Compound	Case	Theory	Remark	ΔE_uptake of the ligand [eV]
a-ZrF4	reaction ZrCl2* + F* + SiCl4(g) → ZrCl3* + SiFCl3(g) at a top Zr atom (originally bonded to 6 F), A = 1.39 nm² per surface cell	r2SCAN+rVV10	not checked against measurements; a state may be metastable; one site of one small amorphous model	0.19
β-ZrF4(100)	reaction Zr(OCH3)3* + F* + CH3OH(g) → Zr(OCH3)4* + HF(g) at a top Zr atom (originally bonded to 6 F), 1.54 nm² cell	rev-vdW-DF2//r2SCAN+rVV10	not checked against measurements; a state may be metastable	0.51